Computed values

At the GGA-PBEsol level, AuAg4CuSn4 [Pm] (under biaxial strain of -0.5% in the (100) plane) shows a density of states within about 0.2 eV of the Fermi energy of 0.322 states/eV per atom, a total energy per atom referenced to zero strain of 0.089 meV per atom and an avg. in-plane stress (+ = tension) of -0.187 GPa.